Computed values

fluorinated (-111) facet of m-HfO2 (θ_F = 18.3 nm⁻²), Mo atom (bonded to 6 F) of intact adsorbed MoF6, adsorbed at a surface density of 0.76 × 10¹⁴ per cm²; r2SCAN ΔSCF on r2SCAN+rVV10 geometries (remark: not checked against measurements; the surface is metastable, as it has a lower form; a bond of the surface opens; less sure, as electrons probably drifted into a level that the hole pulls down; less sure for a transition metal in a compound); core-level Mo 3d5/2 binding-energy shift (relative to Mo bonded to 6 F in gaseous MoF6) -1.16 eV; final-state (screening) part of the Mo 3d5/2 shift (relative to Mo bonded to 6 F in gaseous MoF6) -2.28 eV
clean Ni(111), Mo atom (in ClMoO2; bonded to 2 O and Cl, and to Ni of the surface) of the adsorbed product of the step MoO2Cl2 → MoO2Cl* + Cl*, adsorbed at a surface density of 1.20 × 10¹⁴ per cm²; RPBE ΔSCF on r2SCAN+rVV10 geometries (remark: not checked against measurements; the product may have lower forms; less sure for a transition metal in a compound); core-level Mo 3d5/2 binding-energy shift (relative to Mo bonded to 2 O and 2 Cl in gaseous MoO2Cl2, after adding the adsorbate-free surface's work function) -4.89 eV
hydroxylated anatase TiO2(001), with 4.7 terminal OH per nm², Mo atom (bonded to O and 4 Cl, and to O of the surface) of intact adsorbed MoOCl4, coverage 0.78 per nm²; r2SCAN ΔSCF on r2SCAN+rVV10 geometries (remark: not checked against measurements; the real surface's full reconstruction is left out; less sure, as electrons probably drifted into a level that the hole pulls down; less sure for a transition metal in a compound); core-level Mo 3d5/2 binding-energy shift (relative to Mo bonded to O and 4 Cl in gaseous MoOCl4) -1.30 eV; final-state (screening) part of the Mo 3d5/2 shift (relative to Mo bonded to O and 4 Cl in gaseous MoOCl4) -1.21 eV
amorphous InGaZnO4 with 6.9 OH per nm², Mo atom (in a molecule with no bond to the surface; bonded to 6 C) of intact adsorbed Mo(CO)6, coverage 0.86 per nm²; HSE06 ΔSCF on r2SCAN+rVV10 geometries (remark: not checked against measurements; one small patch, and a learned potential made the glass; the surface is metastable, as it has a lower form; less sure for a transition metal in a compound); core-level Mo 3d5/2 binding-energy shift (relative to Mo bonded to 6 C in gaseous hexacarbonylmolybdenum) -1.13 eV
bare (010) β-Ga2O3, Mo atom (in ClMoO2; bonded to 2 O and Cl, and to 2 O of the surface) of reacted MoO2Cl2 (split into ClMoO2 (on Ga and O) and Cl (on Ga)), adsorbed at a surface density of 0.73 × 10¹⁴ per cm²; r2SCAN ΔSCF on r2SCAN+rVV10 geometries (remark: not checked against measurements; the surface is metastable, as it has a lower form; other products may be lower; less sure, as electrons probably drifted into a level that the hole pulls down; less sure for a transition metal in a compound); core-level Mo 3d5/2 binding-energy shift (relative to Mo bonded to 2 O and 2 Cl in gaseous MoO2Cl2) -1.28 eV; final-state (screening) part of the Mo 3d5/2 shift (relative to Mo bonded to 2 O and 2 Cl in gaseous MoO2Cl2) -1.71 eV
clean p(2×2)-reconstructed Si0.5Ge0.5(100) surface with asymmetric dimers, Mo atom (in C5MoO5; bonded to 5 C, and to Si and Ge of the surface) of reacted Mo(CO)6 (split into C5MoO5 (on Ge and Si) and CO (on Si)), adsorbed at a surface density of 0.82 × 10¹⁴ per cm²; r2SCAN ΔSCF on r2SCAN+rVV10 geometries (remark: not checked against measurements; one random arrangement of the alloy; other products may be lower; less sure for a transition metal in a compound); core-level Mo 3d5/2 binding-energy shift (relative to Mo bonded to 6 C in gaseous hexacarbonylmolybdenum) -1.61 eV; initial-state part of the Mo 3d5/2 shift (relative to Mo bonded to 6 C in gaseous hexacarbonylmolybdenum) 0.27 eV; final-state (screening) part of the Mo 3d5/2 shift (relative to Mo bonded to 6 C in gaseous hexacarbonylmolybdenum) -1.88 eV
(10-10)-oriented GaN whose outermost Ga atoms each carry one NH2 and whose outermost N atoms each carry one H, Mo atom (bonded to 2 O and 2 Cl, and to 2 N of the surface) of intact adsorbed MoO2Cl2, adsorbed at a surface density of 1.01 × 10¹⁴ per cm²; HSE06 ΔSCF on r2SCAN+rVV10 geometries (remark: not checked against measurements; less sure, as electrons probably drifted into a level that the hole pulls down; less sure for a transition metal in a compound); core-level Mo 3d5/2 binding-energy shift (relative to Mo bonded to 2 O and 2 Cl in gaseous MoO2Cl2) -3.33 eV
clean Cu(100), Mo atom (bonded to 6 C) of intact adsorbed Mo(CO)6, adsorbed at a surface density of 0.99 × 10¹⁴ per cm²; RPBE ΔSCF on r2SCAN+rVV10 geometries (remark: not checked against measurements; at best metastable, as a reacted form is lower; less sure for a transition metal in a compound); core-level Mo 3d5/2 binding-energy shift (relative to Mo bonded to 6 C in gaseous hexacarbonylmolybdenum, after adding the adsorbate-free surface's work function) -1.89 eV
clean Nb(110), Mo atom (in Cl4Mo; bonded to 4 Cl, and to 4 Nb of the surface) of the adsorbed product of the step MoCl5 → MoCl4* + Cl*, adsorbed at a surface density of 0.81 × 10¹⁴ per cm²; RPBE ΔSCF on r2SCAN+rVV10 geometries (remark: not checked against measurements; the product may have lower forms; less sure for a transition metal in a compound); core-level Mo 3d5/2 binding-energy shift (relative to Mo bonded to 6 C in gaseous hexacarbonylmolybdenum, after adding the adsorbate-free surface's work function) -2.92 eV
clean Rh(111), Mo atom (in Cl2MoO; bonded to O and 2 Cl, and to 2 Rh of the surface) of reacted MoOCl4 (split into Cl2MoO (on Rh) and 2 × Cl (on Rh)), adsorbed at a surface density of 1.01 × 10¹⁴ per cm²; RPBE ΔSCF on r2SCAN+rVV10 geometries (remark: not checked against measurements; other products may be lower; less sure for a transition metal in a compound); core-level Mo 3d5/2 binding-energy shift (relative to Mo bonded to O and 4 Cl in gaseous MoOCl4, after adding the adsorbate-free surface's work function) -5.41 eV